Computed values

Task: estimate the r2SCAN+rVV10 result for hydroxylated MgO(111) with 13.1 bridging OH/nm², plus 2.2 adsorbed HF/nm² (0.92 nm² slab cell) (remark: a rebuilt layer, which a real surface needn't reach; from a provisional projection).
Answer: F-Mg ICOHP (avg.), added F attached to 3 Mg -1.18 eV and ⟨ICOBI⟩(F–Mg), added F, CN_Mg = 3 0.09